DFT results

formula	symmetry	system	method	remark	result
fluorinated wurtzite ZnO(10-10), with 11.9 F per nm²	-	ligand transfer F* + BBr3 → Br* + BFBr2, which hands Br to a top Zn atom (originally bonded to 4 F and 1 O), 1.34 nm² cell	r²SCAN+rVV10	the surface is metastable, as it has a lower form	length of the new Br-Zn bond in the product 2.42 Å
copper	Fm-3m	freestanding 1.86-nm-thick (111)-oriented thin film, 9 atomic layers, 300 K, current along [1-21]	PBEsol on rescaled r²SCAN geometries	not checked against measurements	ballistic conductance per width 26.5 G₀/nm; ballistic conductance per cross-sectional area 1.11 ×10¹⁵ S/m²; ratio to the bulk's ballistic conductance per area 0.977; ratio to the bulk's conductivity (at the same constant relaxation time) 0.950
a-SiO2 with 4.1 OH/nm²	-	reaction O-H* + (O)2AlMe* → (O)3Al* + CH4 (later ligand exchange; following O-H* + AlMe3 → O-AlMe2* + CH4 and then O-H* + O-AlMe2* → (O)2AlMe* + CH4; the grafted Al is bonded to two O and one OH of the surface), 1.45 nm² cell	RPBE//r²SCAN+rVV10	not checked against measurements; one patch of a glass that a learned potential made	reaction energy (to the separated products) -0.13 eV
Hf0.5Zr0.5O2:(Sc,Ta) in the polar Pca2₁ phase, on 3.12% and 3.12% of cation sites respectively	-	stress-free, one quasi-random Hf15Zr15ScTaO64 cell, single domain, axis 1 the long one and 3 along the polarization as counted from fluorite	r²SCAN+rVV10	not checked against measurements	piezoelectric constant e33 -1.51 C/m²; piezoelectric constant e31 -1.70 C/m²; piezoelectric constant e32 -1.66 C/m²; piezoelectric constant e15 -0.26 C/m²; piezoelectric constant e24 0.68 C/m²